Relaxed structures from a DFT study of the reaction Ta-N + NH3 → Ta-NH2 + H-N of one molecule with one Ta-N bond in amorphous Ta3N5

They can include metastable forms, forms that only their symmetry keeps from distorting, and reference structures, such as a clean host or a free molecule. Many lattices were held, and may come from another functional. Learned potentials proposed many of the starting structures, and made any amorphous part.

A cell of the film with the gas or its products, at a minimum along the reaction's path (3 H, 71 N and 42 Ta atoms), relaxed in r2SCAN+rVV10:
116
Lattice="11.4739 -0.0054 -0.1285 -0.0057 10.9407 -0.2157 -0.1286 -0.2214 11.2567" pbc="T T T"
Ta 4.021 4.264 -0.078
Ta 6.952 4.986 0.087
N 3.897 7.152 0.253
Ta 2.207 1.634 0.536
N 10.694 3.228 0.501
Ta 11.123 8.593 0.493
N 10.224 10.373 0.471
N 10.017 7.005 0.803
N 6.434 0.481 0.889
N 7.561 3.267 0.969
N 2.61 3.476 1.045
N 7.08 6.68 0.992
N 5.726 8.731 1.011
H 8.778 9.392 1.037
Ta 10.619 1.359 1.18
Ta 10.974 5.092 1.156
N 5.042 4.953 1.435
N 1.292 5.892 1.408
N 3.403 0.42 1.465
Ta 2.384 7.515 1.516
Ta 5.155 10.439 1.727
H 7.38 9.143 1.791
N 8.395 9.019 1.912
N 0.875 1.096 2.137
Ta 5.334 6.97 2.23
N 0.776 8.917 2.326
N 3.48 9.036 2.465
N 9.398 4.96 2.634
Ta 8.459 6.883 2.645
H 8.715 9.657 2.643
Ta 1.99 10.512 2.557
N 9.429 1.579 2.713
Ta 8.34 3.19 2.78
Ta 2.258 4.646 2.792
N 0.34 4.205 2.93
N 3.398 6.422 2.947
Ta 5.365 4.009 3.223
N 6.722 5.671 3.283
N 6.588 2.497 3.505
N 3.634 3.263 3.523
N 5.766 10.535 3.589
N 10.198 7.454 3.815
N 7.517 7.998 3.903
Ta 10.653 4.384 4.337
N 5.201 7.61 4.279
Ta 3.399 8.342 4.337
Ta 0.072 8.7 4.353
N 2.073 10.332 4.451
N 10.471 10.379 4.479
Ta 10.078 1.412 4.704
N 8.981 3.245 4.793
N 2.078 4.74 4.799
Ta 5.973 1.279 4.933
N 1.729 7.544 4.941
N 0.088 2.576 5.06
N 5.164 4.681 5.059
Ta 6.582 9.195 5.07
Ta 6.37 6.258 5.314
N 8.311 5.736 5.413
N 4.131 1.655 5.587
Ta 3.547 3.757 5.684
N 11.098 5.505 5.855
N 4.18 9.38 5.897
Ta 9.676 6.96 5.952
N 7.063 0.051 6.098
N 8.539 8.73 6.122
Ta 3.157 0.151 6.199
Ta 1.701 6.022 6.173
N 6.867 2.485 6.307
N 11.25 8.471 6.28
Ta 9.96 10.096 6.465
N 9.808 1.197 6.642
Ta 7.952 3.989 6.615
N 3.549 5.791 6.783
N 6.194 8.041 6.772
Ta 0.441 2.363 7.034
N 1.582 0.837 7.203
N 1.705 3.831 7.167
N 6.535 5.281 7.206
Ta 7.815 1.232 7.644
N 4.39 3.33 7.794
N 9.502 6.95 7.941
Ta 4.625 8.951 7.879
Ta 4.858 5.203 8.137
Ta 7.717 8.505 8.099
N 11.296 10.325 8.078
N 3.867 -0.014 8.194
N 8.592 3.076 8.169
N 8.641 10.286 8.228
N 1.107 6.48 8.265
Ta 0.263 8.326 8.36
N 11.257 2.923 8.632
N 2.144 8.981 8.742
Ta 4.576 1.769 8.917
Ta 1.011 4.625 8.927
N 4.326 7.282 8.873
Ta 1.774 0.034 9.046
N 6.469 1.168 9.039
N 6.052 9.204 9.167
Ta 10.136 10.587 9.736
N 2.686 4.97 9.815
N 7.656 7.4 9.829
N 10.456 8.46 9.781
Ta 9.792 3.316 9.879
Ta 9.388 6.508 9.851
Ta 2.622 7.048 9.861
N 2.848 1.583 9.977
N 10.979 5.058 10.146
N 5.517 5.413 10.067
N 8.422 4.764 10.225
N 9.078 1.299 10.489
Ta 5.781 7.564 10.489
N 0.561 0.465 10.65
N 5.217 2.705 10.693
Ta 6.961 1.536 10.999
N 1.265 7.865 11.056

A cell of the film after the reaction (3 H, 71 N and 42 Ta atoms), relaxed in r2SCAN+rVV10:
116
Lattice="11.4739 -0.0054 -0.1285 -0.0057 10.9407 -0.2157 -0.1286 -0.2214 11.2567" pbc="T T T"
Ta 4.019 4.326 -0.076
Ta 6.948 5.011 0.105
N 3.815 7.215 0.225
N 10.6 3.202 0.471
N 9.938 10.615 0.513
Ta 2.352 1.617 0.578
N 10.033 6.856 0.75
Ta 10.814 8.665 0.669
N 6.563 0.445 0.859
H 8.973 10.697 0.851
N 7.527 3.272 0.963
N 5.775 8.688 0.991
N 2.662 3.464 1.051
Ta 11.024 5.05 1.121
N 7.15 6.634 1.06
Ta 10.911 1.43 1.181
H 8.152 8.9 1.19
N 1.339 5.838 1.414
N 3.537 0.385 1.472
N 5.043 4.98 1.455
Ta 2.305 7.535 1.465
Ta 5.28 10.412 1.713
N 8.941 8.751 1.835
N 1.085 1.193 2.236
Ta 5.337 6.994 2.26
N 0.712 9.004 2.311
N 3.489 9.011 2.46
H 8.864 9.491 2.538
Ta 2.055 10.478 2.581
N 9.566 1.592 2.702
Ta 8.427 3.142 2.743
N 9.485 4.9 2.674
Ta 8.5 6.816 2.722
N 0.403 4.081 2.849
Ta 2.299 4.632 2.806
N 3.389 6.453 2.969
Ta 5.416 4.008 3.236
N 6.684 5.717 3.343
N 6.645 2.501 3.521
N 3.676 3.256 3.546
N 5.8 10.551 3.595
N 7.573 8.101 3.82
N 10.236 7.432 3.898
Ta 10.796 4.274 4.322
N 5.225 7.656 4.277
Ta 3.374 8.295 4.33
Ta 0.091 8.724 4.413
N 2.04 10.261 4.468
N 10.416 10.36 4.511
Ta 10.044 1.391 4.727
N 9.017 3.252 4.784
N 2.006 4.688 4.798
N 1.689 7.503 4.939
Ta 5.997 1.286 4.952
Ta 6.645 9.209 5.022
N 0.113 2.475 5.061
N 5.166 4.64 5.087
N 8.243 5.834 5.449
Ta 6.284 6.268 5.36
N 4.125 1.609 5.627
Ta 3.526 3.72 5.676
N 11.07 5.448 5.858
Ta 9.72 6.934 5.935
N 4.111 9.337 5.91
N 7.15 0.077 6.085
N 8.533 8.682 6.137
Ta 3.125 0.107 6.237
Ta 1.679 5.997 6.188
N 11.249 8.52 6.34
N 6.84 2.481 6.355
Ta 7.921 4.007 6.539
Ta 9.911 10.083 6.472
N 9.832 1.201 6.697
N 3.539 5.787 6.741
N 6.189 8.052 6.748
Ta 0.419 2.298 7.063
N 1.522 0.755 7.228
N 1.68 3.8 7.163
N 6.496 5.287 7.245
Ta 7.834 1.288 7.709
N 4.339 3.335 7.787
Ta 4.649 8.935 7.861
N 9.653 7.042 8.019
N 8.656 3.195 8.064
Ta 4.811 5.206 8.148
Ta 7.702 8.458 8.09
N 3.792 -0.075 8.224
N 1.073 6.48 8.246
N 8.563 10.249 8.227
N 11.205 10.322 8.161
Ta 0.071 8.261 8.471
N 11.297 2.846 8.686
N 4.248 7.308 8.847
Ta 4.478 1.756 8.892
Ta 1.007 4.601 8.921
N 1.966 8.977 8.889
N 6.364 1.192 8.981
Ta 1.663 -0.016 9.107
N 6.06 9.184 9.168
Ta 9.965 10.648 9.682
Ta 9.751 3.302 9.814
N 2.66 4.986 9.817
N 7.602 7.323 9.788
N 2.734 1.541 9.943
Ta 9.352 6.472 9.921
Ta 2.496 7.106 9.858
N 10.3 8.589 9.965
N 8.868 1.393 10.145
N 10.971 5.017 10.129
N 5.47 5.432 10.09
N 8.38 4.75 10.186
Ta 5.727 7.562 10.451
N 5.102 2.67 10.686
N 0.467 0.452 10.85
Ta 6.881 1.584 10.95
N 1.076 7.761 11.084

A cell of the film with the gas or its products, at a minimum along the reaction's path (3 H, 71 N and 42 Ta atoms), relaxed in r2SCAN+rVV10:
116
Lattice="11.496 -0.0152 -0.0199 -0.0121 10.8739 -0.235 -0.017 -0.2345 10.8884" pbc="T T T"
N 4.522 7.493 -0.002
N 0.558 0.775 0.217
Ta 2.318 1.883 0.316
N 1.034 3.45 0.381
Ta 2.527 7.774 0.472
N 4.576 1.121 0.57
Ta 6.599 0.991 0.916
H 4.359 2.703 0.924
Ta 10.344 3.947 0.855
N 8.457 4.629 0.927
Ta 10.23 0.553 1.015
H 4.471 4.269 1.133
N 9.377 9.498 1.141
N 6.935 7.223 1.208
N 3.839 3.5 1.409
N 0.874 8.342 1.475
Ta 1.857 4.774 1.656
N 3.412 9.322 1.722
Ta 5.195 8.338 1.812
N 6.027 10.082 1.836
N 2.299 0.933 2.021
N 8.398 1.093 2.141
N 0.109 5.49 2.147
N 2.837 6.47 2.22
Ta 4.16 0.331 2.344
Ta 7.213 5.535 2.317
Ta 1.334 10.073 2.279
H 4.034 3.33 2.389
N 10.675 3.058 2.678
N 11.071 0.096 2.797
N 5.844 1.623 2.856
N 5.481 4.827 2.974
Ta 0.702 7.223 3.144
Ta 9.626 9.685 3.212
N 2.055 3.819 3.34
N 7.854 3.726 3.533
N 5.114 7.398 3.535
N 10.446 7.961 3.524
Ta 9.189 2.292 3.617
N 7.779 9.116 3.776
Ta 3.808 5.809 3.886
N 7.907 6.425 3.856
Ta 6.801 0.103 3.966
N 1.529 9.18 3.967
Ta 5.971 3.189 4.126
Ta 0.04 4.385 4.121
N 3.53 1.019 4.243
N 1.675 6.09 4.536
N 5.417 9.857 4.594
N 10.412 5.762 4.712
N 8.702 0.549 4.77
Ta 6.52 8.047 4.765
Ta 2.525 2.566 4.922
N 4.223 3.972 5.063
Ta 8.434 5.098 5.226
N 10.611 9.725 5.216
N 9.949 3.202 5.319
N 6.106 1.463 5.416
N 0.933 1.134 5.51
Ta 10.24 7.631 5.597
Ta 1.062 10.019 5.672
N 3.941 6.478 5.808
Ta 4.386 0.307 5.893
N 6.887 3.828 5.947
N 1.062 3.894 5.901
N 6.746 6.255 5.997
Ta 9.145 10.592 6.289
N 0.475 7.746 6.381
Ta 11.339 2.388 6.481
Ta 1.795 5.946 6.531
N 3.034 9.855 6.468
N 3.234 2.027 6.638
Ta 5.24 4.918 6.633
N 8.779 8.618 6.722
N 6.133 8.665 6.794
N 9.255 6.084 6.858
Ta 6.707 2.26 7.246
Ta 4.303 7.741 7.3
Ta 7.615 7.162 7.523
N 10.193 0.986 7.605
N 7.603 0.346 7.705
N 0.656 9.911 7.826
N 2.859 4.789 7.886
N 2.49 7.506 7.874
N 5.132 0.728 7.958
N 5.359 3.492 8.039
N 0.398 5.8 8.082
N 5.198 6.293 8.277
Ta 3.842 2.16 8.371
N 0.594 2.558 8.406
N 8.188 2.946 8.387
Ta 6.272 9.901 8.389
Ta 0.603 7.955 8.508
Ta 2.749 9.861 8.518
Ta 9.994 5.83 8.797
N 4.517 9.199 8.868
Ta 0.181 0.675 9.136
N 7.953 5.764 9.131
Ta 1.152 4.194 9.316
N 7.209 8.208 9.258
N 2.428 0.789 9.352
Ta 8.542 1.221 9.413
N 10.284 7.63 9.414
Ta 3.878 5.129 9.567
N 9.928 10.506 9.626
N 3.147 3.276 9.9
N 1.795 8.703 9.921
Ta 7.47 3.993 10.073
N 10.768 4.637 10.079
N 7.402 10.494 10.114
Ta 8.921 8.985 10.223
Ta 6.303 6.718 10.3
N 7.04 2.134 10.545
N 5.736 4.744 10.508
N 2.221 5.688 10.552
N 9.838 2.054 10.763

A cell of the film with the gas or its products, at a minimum along the reaction's path (3 H, 71 N and 42 Ta atoms), relaxed in r2SCAN+rVV10:
116
Lattice="11.496 -0.0152 -0.0199 -0.0121 10.8739 -0.235 -0.017 -0.2345 10.8884" pbc="T T T"
N 4.523 7.5 0.017
H 4.912 2.056 0.133
N 0.574 0.829 0.22
Ta 2.357 1.97 0.333
N 0.985 3.494 0.373
N 4.593 1.141 0.465
Ta 2.529 7.812 0.477
Ta 10.344 3.98 0.875
N 8.438 4.636 0.931
Ta 10.295 0.554 1.007
Ta 6.843 0.937 1.026
H 4.402 3.765 0.973
N 9.404 9.486 1.143
N 6.935 7.246 1.221
N 3.568 3.448 1.47
N 0.887 8.368 1.49
Ta 1.885 4.78 1.64
N 3.437 9.366 1.726
Ta 5.2 8.358 1.822
N 6.041 10.115 1.844
N 2.315 0.915 1.983
N 8.479 1.091 2.13
N 0.076 5.495 2.169
N 2.791 6.499 2.241
Ta 4.191 0.417 2.285
Ta 7.184 5.531 2.308
Ta 1.385 10.063 2.32
H 3.868 3.161 2.391
N 10.637 3.064 2.697
N 11.103 0.076 2.803
N 5.864 1.63 2.847
N 5.446 4.809 2.931
Ta 0.698 7.195 3.137
Ta 9.64 9.688 3.21
N 1.957 3.817 3.364
N 7.827 3.741 3.545
N 5.112 7.396 3.528
N 10.452 7.977 3.543
Ta 9.172 2.338 3.684
N 7.776 9.127 3.807
Ta 3.81 5.813 3.872
N 7.871 6.429 3.853
Ta 6.766 0.086 4.013
N 1.563 9.171 4.008
Ta 5.915 3.208 4.119
Ta 0.01 4.397 4.127
N 3.563 1.039 4.197
N 1.647 6.09 4.551
N 5.403 9.844 4.627
N 10.38 5.778 4.739
N 8.689 0.563 4.774
Ta 6.509 8.055 4.784
Ta 2.48 2.535 4.862
N 4.195 3.994 5.047
Ta 8.395 5.125 5.23
N 10.613 9.741 5.239
N 9.933 3.212 5.345
N 6.088 1.467 5.423
N 0.925 1.135 5.502
Ta 10.248 7.642 5.622
Ta 1.064 10.004 5.691
N 3.923 6.503 5.801
Ta 4.373 0.344 5.921
N 6.844 3.834 5.943
N 1.045 3.902 5.917
N 6.724 6.266 6.015
Ta 9.133 10.598 6.293
N 0.491 7.767 6.407
Ta 11.344 2.392 6.491
Ta 1.805 5.898 6.531
N 3.058 9.846 6.498
N 3.212 2.025 6.582
Ta 5.205 4.926 6.648
N 8.771 8.628 6.735
N 6.13 8.686 6.824
N 9.234 6.105 6.871
Ta 6.686 2.263 7.259
Ta 4.275 7.766 7.305
Ta 7.591 7.175 7.543
N 10.193 0.99 7.615
N 7.591 0.359 7.719
N 2.922 4.7 7.854
N 2.504 7.408 7.931
N 0.702 9.926 7.855
N 5.099 0.796 7.952
N 5.377 3.518 8.077
N 0.401 5.783 8.084
Ta 3.775 2.272 8.328
N 5.203 6.319 8.281
N 0.605 2.574 8.406
N 8.172 2.95 8.411
Ta 6.256 9.92 8.408
Ta 0.647 7.955 8.52
Ta 2.764 9.94 8.546
Ta 9.989 5.85 8.787
N 4.509 9.206 8.884
Ta 0.191 0.699 9.15
N 7.947 5.781 9.159
Ta 1.13 4.216 9.336
N 7.206 8.237 9.279
N 2.447 0.865 9.353
Ta 8.564 1.236 9.418
N 10.323 7.639 9.416
Ta 3.883 5.188 9.581
N 9.961 10.511 9.63
N 3.146 3.333 9.921
N 1.827 8.748 9.929
Ta 7.438 3.982 10.082
N 10.724 4.629 10.061
N 7.451 10.495 10.125
Ta 8.961 8.981 10.223
Ta 6.317 6.734 10.314
N 5.713 4.759 10.52
N 2.198 5.731 10.546
N 7.033 2.128 10.609
N 9.836 2.062 10.784

A cell of the film after the reaction (3 H, 71 N and 42 Ta atoms), relaxed in r2SCAN+rVV10:
116
Lattice="11.496 -0.0152 -0.0199 -0.0121 10.8739 -0.235 -0.017 -0.2345 10.8884" pbc="T T T"
N 9.841 2.299 -0.049
N 4.519 7.49 -0.014
N 0.593 0.738 0.287
Ta 2.423 1.902 0.39
N 1.01 3.456 0.372
N 4.521 1.004 0.537
Ta 2.521 7.805 0.475
Ta 10.387 4.041 0.903
N 8.476 4.678 0.949
Ta 10.29 0.604 1.001
Ta 6.623 0.98 0.952
H 4.428 3.608 0.954
N 9.362 9.552 1.149
N 6.935 7.24 1.19
N 0.846 8.348 1.442
N 3.582 3.384 1.477
Ta 1.923 4.754 1.613
N 3.41 9.302 1.688
N 6.066 10.078 1.678
Ta 5.197 8.36 1.783
N 2.349 0.885 2.079
N 0.084 5.47 2.146
N 2.772 6.495 2.232
Ta 1.282 10.109 2.237
N 8.253 1.033 2.305
Ta 7.169 5.542 2.296
H 3.86 3.054 2.39
Ta 4.179 0.239 2.568
N 10.633 3.044 2.697
N 11.046 0.135 2.833
N 5.756 1.676 2.8
N 5.424 4.812 2.938
Ta 0.677 7.22 3.091
Ta 9.616 9.733 3.215
N 1.996 3.874 3.394
N 7.803 3.748 3.531
N 5.079 7.384 3.507
N 10.437 7.996 3.517
Ta 9.165 2.337 3.687
N 7.834 6.46 3.843
N 7.732 9.173 3.832
Ta 6.876 0.176 3.882
Ta 3.756 5.809 3.878
N 1.526 9.252 3.939
Ta 5.872 3.22 4.077
Ta 0.003 4.408 4.117
N 5.122 10.057 4.119
N 3.517 1.183 4.263
N 1.627 6.133 4.542
N 10.345 5.781 4.692
Ta 6.482 8.014 4.702
N 8.75 0.555 4.799
Ta 2.497 2.679 4.983
N 4.186 4.014 5.09
Ta 8.392 5.122 5.216
N 10.625 9.739 5.224
N 6.199 1.395 5.419
N 9.897 3.229 5.354
N 0.924 1.187 5.534
Ta 10.237 7.654 5.593
Ta 1.069 10.066 5.649
Ta 4.412 0.359 5.847
N 3.916 6.509 5.793
N 6.828 3.847 5.925
N 1.008 3.96 5.943
N 6.733 6.297 5.997
Ta 9.179 10.618 6.317
N 0.46 7.764 6.396
N 3.056 9.899 6.442
Ta 11.324 2.414 6.516
Ta 1.784 6.005 6.539
N 6.073 8.803 6.635
N 3.241 2.028 6.669
Ta 5.218 4.948 6.651
N 8.792 8.647 6.747
N 9.243 6.096 6.861
Ta 6.718 2.298 7.25
Ta 4.295 7.788 7.263
Ta 7.629 7.188 7.508
N 10.214 1.03 7.647
N 7.641 0.4 7.697
N 2.493 7.593 7.848
N 0.659 9.962 7.826
N 2.855 4.85 7.902
N 5.176 0.78 7.967
N 5.354 3.531 8.05
N 0.411 5.86 8.124
N 5.2 6.351 8.262
Ta 6.309 9.937 8.309
Ta 3.86 2.175 8.393
N 0.631 2.565 8.421
N 8.179 2.979 8.4
Ta 0.588 7.996 8.52
Ta 2.752 9.883 8.486
Ta 9.99 5.864 8.799
N 4.546 9.267 8.84
N 7.955 5.806 9.137
Ta 0.218 0.703 9.178
N 7.205 8.252 9.214
Ta 1.152 4.216 9.329
N 2.466 0.796 9.4
Ta 8.56 1.259 9.44
N 10.28 7.664 9.438
Ta 3.885 5.148 9.591
N 9.951 10.537 9.635
N 3.171 3.307 9.924
N 1.804 8.724 9.912
N 10.721 4.603 10.037
Ta 7.486 4.017 10.096
N 7.41 10.545 10.079
Ta 8.915 9.035 10.23
Ta 6.311 6.747 10.275
N 5.761 4.772 10.505
N 7.064 2.164 10.594
N 2.219 5.691 10.569
H 4.439 -0.071 10.825

A cell of the film with the gas or its products, at a minimum along the reaction's path (3 H, 71 N and 42 Ta atoms), relaxed in r2SCAN+rVV10:
116
Lattice="11.1977 0.3115 -0.0733 0.3127 11.1717 0.2316 -0.0742 0.232 11.2453" pbc="T T T"
Ta 7.752 3.309 0.097
Ta 9.04 6.097 0.093
H 5.487 1.909 0.173
H 3.748 1.572 0.256
N 4.469 10.443 0.256
N 0.736 2.795 0.418
H 5.086 3.585 0.355
Ta 3.871 8.478 0.428
N 5.748 2.824 0.526
N 7.16 5.228 0.591
Ta 3.138 5.083 0.704
Ta 7.907 0.383 0.903
Ta 11.461 10.957 0.946
N 1.522 0.534 1.038
N 10.777 7.204 0.972
N 6.938 9.957 1.051
N 8.148 7.485 1.28
N 9.919 1.076 1.395
N 3.682 6.676 1.558
Ta 10.307 3.342 1.654
N 8.277 2.639 1.807
N 3.569 3.581 1.816
Ta 9.537 8.715 1.911
N 6.379 0.947 2.123
Ta 2.097 2.286 2.1
N 9.47 5.183 2.244
N 0.39 9.128 2.201
Ta 5.38 10.611 2.152
N 3.79 1.06 2.347
N 3.625 9.159 2.329
N 0.9 4.172 2.549
Ta 5.24 2.549 2.596
Ta 7.343 6.045 2.677
Ta 11.099 6.109 2.745
N 6.238 4.329 2.978
N 8.999 10.38 3.048
Ta 9.204 1.222 3.396
N 10.729 2.46 3.382
N 6.104 7.373 3.404
Ta 1.949 9.158 3.365
N 9.653 7.742 3.639
Ta 4.013 6.781 3.653
N 2.141 2.188 4.013
N 2.078 7.346 4.046
N 5.315 10.365 4.169
Ta 3.471 0.713 4.381
N 3.733 5.097 4.379
N 5.271 2.223 4.583
N 7.95 5.485 4.568
N 8.187 2.349 4.657
Ta 0.622 3.482 4.733
Ta 6.891 3.84 4.739
Ta 9.513 9.468 4.72
N 2.357 10.594 4.669
N 0.225 5.554 4.764
Ta 6.032 8.787 4.939
N 0.316 8.969 5.074
N 10.094 11.456 5.328
N 4.451 7.693 5.433
Ta 9.588 5.875 5.652
N 7.912 9.155 5.761
N 10.156 4.029 5.888
Ta 1.235 7.343 5.97
Ta 0.797 10.628 6.026
N 0.391 1.583 6.185
N 1.926 3.789 6.173
N 3.441 1.108 6.348
Ta 9.398 2.19 6.263
N 5.652 4.244 6.309
Ta 3.553 4.895 6.276
Ta 5.051 2.106 6.608
N 10.636 7.375 6.696
N 6.57 0.832 6.833
N 5.556 9.317 6.934
N 2.682 6.414 7.053
N 2.183 8.864 7.107
N 7.999 3.282 7.234
Ta 1.869 2.162 7.282
N 8.488 6.091 7.338
Ta 4.141 7.988 7.411
Ta 7.178 10.14 7.471
Ta 6.836 5.076 7.698
N 3.723 3.435 7.814
N 0.274 10.429 7.833
N 8.998 0.941 7.956
N 5.489 6.495 8.217
Ta 9.554 7.484 8.361
Ta 7.374 1.934 8.532
N 8.672 9.271 8.636
N 2.333 0.482 8.699
N 5.369 1.669 8.803
N 0.847 2.842 8.928
Ta 1.835 9.643 8.933
N 3.897 9.282 9.099
N 11.193 8.728 9.166
Ta 10.111 10.61 9.176
N 6.595 4.045 9.37
N 6.453 10.279 9.415
Ta 4.544 3.341 9.495
Ta 4.567 11.06 9.644
N 10.37 6.273 9.706
N 7.897 7.164 9.877
Ta 0.156 4.183 10.16
Ta 1.445 1.436 10.293
Ta 5.97 6.352 10.286
N 0.498 11.06 10.316
N 7.721 1.66 10.512
N 3.363 2.133 10.585
N 4.368 5.162 10.568
Ta 7.433 9.13 10.641
N 1.548 5.5 10.671
Ta 0.628 7.255 10.689
N 2.051 8.59 10.821
N 9.496 4.259 10.95
N 5.597 8.037 11.024
N 9.328 10.149 11.312

A cell of the film with the gas or its products, at a minimum along the reaction's path (3 H, 71 N and 42 Ta atoms), relaxed in r2SCAN+rVV10:
116
Lattice="11.1977 0.3115 -0.0733 0.3127 11.1717 0.2316 -0.0742 0.232 11.2453" pbc="T T T"
Ta 9.005 6.112 0.078
H 5.392 1.717 0.242
Ta 3.899 8.49 0.349
N 4.453 10.459 0.29
N 0.503 2.733 0.393
N 5.648 2.658 0.54
Ta 3.172 5.18 0.564
N 7.102 5.279 0.581
Ta 8.008 0.32 0.69
H 4.751 3.145 0.804
N 6.914 10.062 0.941
N 10.815 7.131 0.982
Ta 0.329 10.748 1.09
N 1.571 0.627 1.167
H 3.832 1.259 1.341
N 8.169 7.547 1.267
N 9.814 1.024 1.502
N 3.723 6.736 1.533
N 3.414 3.649 1.615
N 8.06 2.737 1.774
Ta 10.103 3.279 1.755
Ta 9.629 8.694 1.924
Ta 1.956 2.518 2.018
N 0.491 9.137 2.109
Ta 5.426 10.435 2.194
N 4.29 1.118 2.254
N 9.36 5.192 2.256
N 3.729 9.197 2.322
N 6.96 0.638 2.512
N 0.728 4.077 2.584
Ta 6.039 2.326 2.669
Ta 7.352 6.088 2.694
Ta 10.985 6.093 2.77
N 6.369 4.354 3.054
N 9.09 10.132 3.138
Ta 2.022 9.226 3.346
Ta 8.937 1.034 3.407
N 6.113 7.46 3.361
N 10.438 2.491 3.5
Ta 4.024 6.77 3.63
N 9.751 7.611 3.636
N 2.151 2.184 3.888
N 2.154 7.417 4.055
N 5.303 10.366 4.216
Ta 3.537 0.831 4.315
N 3.693 5.09 4.332
N 5.303 2.227 4.573
N 8.037 2.326 4.617
N 2.396 10.68 4.623
Ta 0.574 3.432 4.712
N 7.923 5.653 4.654
N 0.279 5.539 4.795
Ta 9.591 9.286 4.829
Ta 6.956 3.964 4.889
Ta 6.039 8.779 4.963
N 0.413 9.022 4.98
N 10.06 11.408 5.305
N 4.531 7.577 5.471
Ta 9.593 5.928 5.664
N 7.894 9.105 5.801
N 10.128 4.043 5.892
Ta 1.24 7.351 5.912
Ta 0.819 10.676 5.975
N 0.397 1.588 6.132
Ta 9.389 2.203 6.134
N 1.911 3.754 6.124
Ta 3.506 4.901 6.234
N 3.446 1.138 6.274
N 5.586 4.332 6.326
N 10.51 7.596 6.549
Ta 5.046 2.139 6.585
N 6.571 0.827 6.824
N 5.495 9.377 6.923
N 7.87 3.319 7.049
N 2.614 6.407 7.028
N 2.205 8.867 7.09
Ta 1.869 2.172 7.284
N 8.566 6.059 7.386
Ta 4.162 8 7.398
Ta 7.137 10.147 7.478
Ta 6.834 5.158 7.706
N 3.694 3.414 7.794
N 0.294 10.45 7.8
N 9.072 1.063 7.891
N 5.522 6.578 8.209
Ta 7.403 1.987 8.421
Ta 9.54 7.565 8.358
N 2.298 0.459 8.66
N 8.673 9.36 8.676
N 5.403 1.69 8.782
N 0.805 2.845 8.914
Ta 1.87 9.625 8.914
N 11.171 8.74 9.144
N 3.908 9.323 9.135
Ta 10.179 10.695 9.131
N 6.621 4.094 9.334
N 6.401 10.283 9.4
Ta 4.483 3.287 9.525
N 10.334 6.291 9.678
Ta 4.533 11.153 9.676
N 7.893 7.189 9.836
Ta 0.059 4.16 10.144
Ta 1.5 1.498 10.303
Ta 5.949 6.379 10.279
N 7.759 1.704 10.411
N 4.375 5.174 10.429
N 0.531 11.039 10.38
N 3.335 2.062 10.473
Ta 7.43 9.153 10.582
N 1.484 5.441 10.661
Ta 0.602 7.22 10.657
N 2.093 8.464 10.736
N 9.365 4.291 10.927
N 5.62 8.083 11.003
Ta 7.554 3.61 11.223
N 9.339 10.176 11.326

A cell of the film after the gas was taken out (70 N and 42 Ta atoms), relaxed in r2SCAN+rVV10:
112
Lattice="11.1977 0.3115 -0.0733 0.3127 11.1717 0.2316 -0.0742 0.232 11.2453" pbc="T T T"
Ta 7.777 3.35 0.049
Ta 9.066 6.111 0.139
N 4.379 10.411 0.203
N 0.724 2.814 0.453
Ta 3.849 8.428 0.474
Ta 3.215 5.011 0.644
N 7.15 5.205 0.62
Ta 7.887 0.47 0.844
Ta 11.438 10.972 0.91
N 10.788 7.222 0.98
N 6.913 10.026 1.038
N 1.474 0.53 1.094
N 8.126 7.493 1.291
N 9.899 1.103 1.362
N 3.685 6.615 1.526
N 6.103 1.27 1.569
Ta 10.299 3.365 1.682
N 8.229 2.601 1.779
N 3.599 3.583 1.851
Ta 9.52 8.723 1.903
Ta 5.313 10.734 2.013
Ta 2.1 2.258 2.108
N 9.501 5.215 2.24
N 0.345 9.165 2.201
N 3.591 9.131 2.321
N 3.698 1.049 2.381
Ta 5.15 2.627 2.63
N 0.925 4.18 2.596
Ta 7.364 6.007 2.696
Ta 11.203 6.135 2.8
N 6.279 4.273 2.973
N 8.921 10.43 3.029
Ta 1.895 9.104 3.346
Ta 9.223 1.201 3.378
N 10.726 2.466 3.37
N 6.079 7.3 3.441
Ta 3.994 6.799 3.621
N 9.632 7.79 3.623
N 1.9 7.21 3.855
N 2.109 2.155 4.028
N 5.406 10.427 4.027
Ta 3.456 0.674 4.359
N 3.829 5.146 4.45
N 5.232 2.219 4.564
N 8.176 2.292 4.646
N 7.953 5.433 4.59
Ta 9.487 9.494 4.692
N 2.377 10.534 4.655
Ta 0.604 3.44 4.753
Ta 6.887 3.776 4.775
N 0.166 5.523 4.811
Ta 5.984 8.823 4.864
N 0.315 8.935 5.06
N 4.226 7.965 5.251
N 10.136 11.436 5.296
Ta 9.547 5.803 5.723
N 7.896 9.175 5.713
N 10.148 3.974 5.931
Ta 1.167 7.285 5.9
Ta 0.852 10.572 6.036
N 0.391 1.55 6.187
N 1.928 3.765 6.156
N 3.402 1.069 6.345
Ta 9.411 2.118 6.263
Ta 3.544 4.852 6.324
N 5.632 4.176 6.353
Ta 5.001 2.065 6.628
N 10.634 7.335 6.724
N 6.509 0.785 6.825
N 5.584 9.229 6.88
N 2.696 6.437 6.997
N 2.121 8.899 7.059
N 7.962 3.232 7.191
Ta 1.866 2.145 7.325
Ta 4.011 8.065 7.302
N 8.48 6.046 7.403
Ta 7.18 10.098 7.444
Ta 6.821 5.011 7.746
N 0.258 10.408 7.833
N 8.967 0.903 7.929
N 3.66 3.368 7.852
N 5.509 6.442 8.214
Ta 9.561 7.467 8.398
Ta 7.342 1.908 8.502
N 8.678 9.255 8.623
N 2.353 0.485 8.722
N 5.336 1.632 8.813
N 0.832 2.821 8.955
N 3.865 9.273 8.98
Ta 1.816 9.671 8.962
N 11.187 8.703 9.193
Ta 10.115 10.604 9.181
N 6.615 3.964 9.434
N 6.442 10.244 9.383
Ta 4.476 3.271 9.572
Ta 4.571 11.022 9.608
N 10.377 6.251 9.751
N 7.913 7.172 9.915
Ta 0.168 4.16 10.174
Ta 5.989 6.376 10.263
N 0.531 11.04 10.302
Ta 1.57 1.476 10.376
N 7.771 1.691 10.454
N 4.482 5.085 10.578
N 3.318 2.268 10.685
N 1.589 5.473 10.65
Ta 0.653 7.231 10.701
Ta 7.425 9.152 10.65
N 2.059 8.591 10.817
N 9.458 4.241 10.949
N 5.585 8.051 11.011
N 9.293 10.185 11.298
